| formula | system | theory | remark | segregation energy from a substitutional site in bulk Ir (negative if bound) [eV] |
|---|---|---|---|---|
| Al solute at the Σ9(221)[1-10] STGB in fcc Ir | one Ir atom replaced by solute per 0.89 nm² of GB, 2.4 Å from the boundary plane | r2SCAN meta-GGA | this method missed its lab check | 0.08 |